* amorphous Ge0.11Se0.6S0.29: r²SCAN+rVV10 (remark: a learned potential made the glass) gravimetric density 3.545 g/cm^3, E-modulus 11.0 GPa, mean coordination number ⟨r⟩ 2.23, average bond length 2.292 Å, ΔE_f -0.00632 eV per atom
* amorphous SiCaAlOxNy (Si:Ca:Al = 58:37:5, O:N = 56:44): r²SCAN+rVV10 (remark: a learned potential made the glass) gravimetric density 2.871 g/cm^3, E-modulus 109 GPa, average cation coordination number 4.68, average bond length 2.041 Å, ΔE_f -2.31 eV per atom
* amorphous SiAlBYOxNy (Si:Al:B:Y = 63:22:10:5, O:N = 78:22): r²SCAN+rVV10 (remark: a learned potential made the glass) gravimetric density 2.677 g/cm^3, E-modulus 106 GPa, average cation coordination number 4.00, average bond length 1.717 Å, ΔE_f -2.53 eV per atom
* Fe0.75Co0.13Hf0.05B0.07 glass: r2SCAN meta-GGA (remark: a learned potential made the glass) gravimetric density 8.279 g/cm^3, mean coordination number ⟨r⟩ 12.4, average bond length 2.565 Å, ΔE_f 0.0604 eV per atom
* amorphous Hf85Lu9Sr6 oxynitride with 50% N: r²SCAN+rVV10 (remark: a learned potential made the glass) gravimetric density 9.726 g/cm^3, E-modulus 154 GPa, average cation coordination number 5.88, average bond length 2.182 Å, ΔE_f -2.70 eV per atom
* amorphous Si60Mg34Ti6 oxynitride with 28% N: a learned potential specific mass 2.754 g/cm^3, number density 80.70 atoms/nm³, average cation coordination number 4.325
* amorphous SiO2: a learned potential specific mass 2.175 g/cm^3, number density 65.40 atoms/nm³, average cation coordination number 4.001
* amorphous B0.43Al0.32Si0.25O1.625: r²SCAN+rVV10 (remark: a learned potential made the glass) gravimetric density 2.211 g/cm^3, E-modulus 55.8 GPa, average cation coordination number 3.68, average bond length 1.593 Å, ΔE_f -2.82 eV per atom